At the PBE level, a free-standing 2D crystal of zirconium(IV) telluride (uniaxial ε = -0.5% along the shortest lattice translation) shows an E_vac − E_F of 4.81 eV.
At the PBEsol level, a free-standing 2D crystal of ordered Ta2Se0.5Te0.5 (+2.25% in-plane uniaxial strain perpendicular to the shortest lattice vector) (remark: doubtful) shows an E_vac − E_F of 3.93 eV.